DFT results

crystal  system  theory  result
bare (-111) surface of monoclinic HfO2  reaction Ta(NMe2)5 → Ta(NMe2)4* + NMe2* (dissociative adsorption), lateral cell area of 1.31 nm²  r2SCAN+rVV10  QTAIM (Bader) charge of the reacting Hf atom at the transition state 2.71 e; QTAIM (Bader) charge of the reacting O atom at the transition state -1.34 e; QTAIM (Bader) charge of the reacting Ta atom at the transition state 2.76 e; QTAIM (Bader) charge of the reacting N atom at the transition state -1.22 e
HfF4(100) slab  ligand transfer F* + GaCl3 → Cl* + GaFCl2, which hands Cl to a top Hf atom (originally bonded to 6 F), A = 1.52 nm² per surface cell  r2SCAN+rVV10  TS Bader partial charge on the reacting Hf atom 2.88 e; TS Bader partial charge on the reacting F atom -0.75 e; TS Bader partial charge on the reacting Ga atom 1.79 e; TS Bader partial charge on the reacting Cl atom -0.61 e